[HSE06 with spin–orbit coupling] BiF7Si (space group P21, no. 4), positive charge carriers (holes): maximum S²σ/τ at 300 K = 8.7 ×10¹⁰ W/(m K² s), maximum S²σ/τ at 600 K = 17 ×10¹⁰ W/(m K² s), maximum S²σ/τ at 900 K = 20 ×10¹⁰ W/(m K² s)